Simulation summary

## AgAlSiSe4 (I-4)
PBEsol+D3(BJ) results
harmonic average of the effective mass of holes over crystal directions: 0.846 m_0

## MgSnZn2O4 (Pmm2)
rVV10 results
remark: doubtful
harmonic average of the effective mass of holes over crystal directions: 0.841 m_0

## trigonal Zn3MgSe2Te2 (P3m1, no. 156)
PBEsol results
harmonic average of the effective mass of holes over crystal directions: 0.297 m_0
shear modulus (VRH average): 19.20 GPa
Hill-averaged Young's modulus: 51.12 GPa
C11: 78.09 GPa
C12: 36.94 GPa

## Ca2MoSeO8 (I-4)
PBEsol results
remark: doubtful
harmonic average of the effective mass of holes over crystal directions: 3.543 m_0

## tetragonal B2CS (I-42d, no. 122)
HLE16 results
harmonic average of the effective mass of holes over crystal directions: 0.366 m_0

## rhombohedral ordered GaP0.8As0.2 (R3m, no. 160)
AM05 results
harmonic average of the effective mass of holes over crystal directions: 0.203 m_0

## PbHg3S4 (I-42m)
PBEsol results
harmonic average of the effective mass of holes over crystal directions: 1.242 m_0
shear modulus (VRH average): 5.88 GPa
Hill-averaged Young's modulus: 17.02 GPa
C11: 61.46 GPa
C12: 50.13 GPa

## trigonal Zn3Mg3S4Se2 (P3m1, no. 156)
PBEsol results
harmonic average of the effective mass of holes over crystal directions: 0.407 m_0
shear modulus (VRH average): 22.12 GPa
Hill-averaged Young's modulus: 59.35 GPa
C11: 95.08 GPa
C12: 49.92 GPa

## cubic AgFr2AsCl6 (Fm-3m, no. 225)
r2SCAN+rVV10 results
harmonic average of the effective mass of holes over crystal directions: 0.400 m_0

## tetragonal Ba2SeH2 (I4/mmm, no. 139)
PBEsol results
harmonic average of the effective mass of holes over crystal directions: 1.450 m_0
shear modulus (VRH average): 18.56 GPa
Hill-averaged Young's modulus: 47.84 GPa
C11: 79.81 GPa
C12: 14.96 GPa

## monoclinic LaHTeS (Pm, no. 6)
MS1 results
harmonic average of the effective mass of holes over crystal directions: 0.663 m_0

## orthorhombic Nb2SrO6 (Pbam, no. 55)
PBEsol results
remark: doubtful
harmonic average of the effective mass of holes over crystal directions: 1.635 m_0

## tetragonal CdLiCsSe2 (I-4m2, no. 119)
PBEsol results
harmonic average of the effective mass of holes over crystal directions: 0.504 m_0
shear modulus (VRH average): 15.12 GPa
Hill-averaged Young's modulus: 37.63 GPa
C11: 55.25 GPa
C12: 10.24 GPa

## KHI2 (C2/c)
TASK results
harmonic average of the effective mass of holes over crystal directions: 0.840 m_0

## CsRb2InBr4 (P2/m)
PBEsol results
remark: doubtful
harmonic average of the effective mass of holes over crystal directions: 2.021 m_0

## tetragonal TlKTe2 (I4/mcm, no. 140)
r2SCAN+D3(BJ) results
remark: doubtful: the gap is so narrow that the bands may be inverted
harmonic average of the effective mass of holes over crystal directions: 0.608 m_0